NbWAl2Rh2 (space group Imm2)
functional: SevenNet-l3i5 (machine-learned potential)
atomic volume: 15 A^3/atom

HgMg4S5 (space group I-4, no. 82), +3% uniaxial strain along [110]
functional: HSE06 hybrid DFT
atomic volume: 23 A^3/atom